Calculated properties

monoclinic Fe2Co3Pt4 in C2/m, monoclinic
functional: r²SCAN
formation energy: -0.22 eV/atom

Ti2SnS4 in C2/m
functional: r²SCAN
elastic constant (C44): 41.7 GPa
elastic constant (C55): 25.3 GPa
elastic constant (C66): 13.8 GPa
elastic constant (C15): -7.3 GPa
elastic constant (C25): 2.1 GPa
elastic constant (C35): -21.3 GPa